Hf3SnO8 [P2, no. 3]
functional: r²SCAN+D3(BJ)-ATM
remark: doubtful: it includes the strain energy of another functional's geometry
mixing enthalpy with respect to Pbcn SnO2 and Pbcn HfO2: 9.636 meV per atom